Computed values

Calculations on the reaction CH3CH(CH3)OH* → CH3CH(CH3)O* + H* on Ir(111) precovered with 1.9 hfac per nm² (1.61 nm² cell, hfac: hexafluoroacetylacetonate) with harmonic transition-state theory on optB88-vdW//rev-vdW-DF2 (remark: the same calculation in rev-vdW-DF2 missed its lab check on clean surfaces' barriers; any barrier to entering the layer is left out; may be too fast, as any rise to the separated fragments isn't counted) yield a log10 of the reaction probability per collision from the gas (300 °C, if the layer doesn't block it) of -1.2.
With harmonic transition-state theory on rev-vdW-DF2, we obtain for HCHO* → HCO* + H* on Ru(0001) at a MeCp precoverage of 1.9 nm⁻² (periodic surface cell of 1.59 square nanometres) (remark: this method missed its lab check on clean surfaces' barriers; any barrier to entering the layer is left out) a log10 of the reaction probability per collision from the gas (300 °C, if the layer doesn't block it) of 0.0.
With harmonic transition-state theory on optB88-vdW//rev-vdW-DF2, we obtain for the reaction AlH3(N(CH3)3)* → AlH2(N(CH3)3)* + H* on Mo(110) precovered with 2.3 (Cp) per nm² (periodic surface cell of 1.75 square nanometres) (remark: the same calculation in rev-vdW-DF2 missed its lab check on clean surfaces' barriers; may be too fast, as any rise to the separated fragments isn't counted) a log10 of the reaction probability per collision from the gas (300 °C, if the layer doesn't block it) of 0.0.
Calculations on the surface reaction Al(CH3)3* → Al(CH3)2* + CH3* on the (111) facet of Rh precovered with 1.9 acac nm⁻² (1.57 nm² cell, acac: acetylacetonate) with harmonic transition-state theory on optB88-vdW//rev-vdW-DF2 (remark: the same calculation in rev-vdW-DF2 missed its lab check on clean surfaces' barriers; may be too fast, as any rise to the separated fragments isn't counted) yield a log10 of the reaction probability per collision from the gas (300 °C, if the layer doesn't block it) of 0.0.
Calculations on *Co(CH2CHCH2)(CO)3 → *Co(CO)3 + *CH2CHCH2 on CoSi(100) (Co/Si-terminated, Si precoverage 14.1 nm⁻²) (periodic surface cell of 1.56 square nanometres) with harmonic transition-state theory on r2SCAN+rVV10//rev-vdW-DF2 (remark: the same calculation in rev-vdW-DF2 missed its lab check on clean surfaces' barriers; the barrier may be far too high, as the path may not begin at the reactant's lowest pose; the surface itself rearranges; the energy of spin polarization is rev-vdW-DF2's; DFT didn't follow the whole path; the slab's lower magnetic state isn't used; may be too fast, as any rise to the separated fragments isn't counted) yield a log10 of the reaction probability per collision from the gas (300 °C) of -7.1.
With harmonic transition-state theory on RPBE//rev-vdW-DF2, we obtain for the reaction Ni(CH2CHCH2)(Cp)* → Ni(cyclo[CCHCHCHCH])(CH2CHCH2)* + H* on Al/Ni-terminated NiAl(110) precovered with 10.7 H per nm² (periodic surface cell of 0.94 square nanometres) (remark: may be too fast, as any rise to the separated fragments isn't counted) a log10 of the reaction probability per collision from the gas (300 °C, if the layer doesn't block it) of -19.3.